| Compound | System | Functional | Remark | Result |
|---|---|---|---|---|
| the reaction MoO2I2* → MoOI2* + O* on Si-terminated hexagonal MoSi2(10-11) | - | rev-vdW-DF2 | it probably has a faster way to split | Mo-O separation at the saddle point for the dissociating bond 3.16 Å; magnitude of the imaginary vibrational wavenumber at the saddle point, slab kept rigid 127 1/cm; Q_ads^TS (Bader, net) -2.42 e; E_ZPE(TS) − E_ZPE(IS) -0.02 eV |
| Si(100)-(2×1) with one Si–NH2 and one Si–H on every dimer (same-side NH2 ordering along the row) | reaction N-H* + AlMe2(OiPr) → N-AlMe(OiPr)* + CH4 (first ligand exchange), lateral cell size 1.18 nm² | transition-state theory on HSE06-D3(BJ)//r²SCAN+rVV10 with a CCSD(T) cluster correction | r2SCAN+rVV10 missed its lab check on barriers | common logarithm of the rate coefficient in s⁻¹ for reaction from the adsorbed state at T = 100 °C -3.8; common logarithm of the rate coefficient in s⁻¹ for reaction from the adsorbed state at T = 200 °C -0.3; common logarithm of the rate coefficient in s⁻¹ for reaction from the adsorbed state at T = 300 °C 2.0; common logarithm of the rate coefficient in s⁻¹ for reaction from the adsorbed state at T = 400 °C 3.7 |
| zincblende Si0.5Ge0.5 | Se incorporated on the Si sublattice, chemically ordered alloy, total spin moment of 1 μ_B in the +1 charge state and 0 μ_B in the 0 charge state | HSE06 hybrid DFT | from an extrapolated curve; such barriers missed their lab check, and real ones can be far lower | classical barrier for electron capture at charge state +1 (configuration-coordinate diagram) 0.98 eV |
| a-Si:H with 10 at.% H (H12Si108 model) | one CO molecule, bottleneck of a single cell, Si11 ring, center 1.27 Å from nearest unperturbed host atom, min. contact C–H 2.22 Å | r²SCAN+rVV10 | not checked against measurements; a learned potential made the glass; for the intact gas, which may also react with the glass; the gas is partly an ion, which semilocal DFT favours | Ea for permeation (highest transition state on the easiest route through the glass vs. the free gas) 2.20 eV; diffusion activation energy ED (maximum along the most favourable pathway through the glass, measured from the most stable site) 1.98 eV; ZPE correction to the activation energy of permeation 0.04 eV |